Simulation summary

When MoOF4* → MoOF3* + F* on Mo(110) already carrying 14.3 × 10¹⁴ Zn adatoms/cm² (1.12 nm² cell) is calculated with RPBE//rev-vdW-DF2 (remark: DFT didn't follow the whole path), the activation barrier from the adsorbed reactant is 0.64 eV and the energy of the transition state relative to the gas-phase reactant is 0.33 eV. When the reaction SiHF* → SiF* + H* on Ir(100) is calculated with optB88-vdW//rev-vdW-DF2 (remark: the same calculation in rev-vdW-DF2 missed its lab check; the saddle is mainly another motion than the bond's breaking), the activation barrier from the adsorbed reactant is 0.05 eV. When the reaction AlH3(N(CH3)3)* → AlH2(N(CH3)3)* + H* on Rh(111) precovered with 1.9 acac per nm² (1.57 nm² cell, acac: acetylacetonate) is calculated with rev-vdW-DF2 (remark: this method missed its lab check on clean surfaces' barriers; it may split as it lands; the top lies below the separated reactants or products), the activation barrier from the adsorbed reactant is -0.02 eV.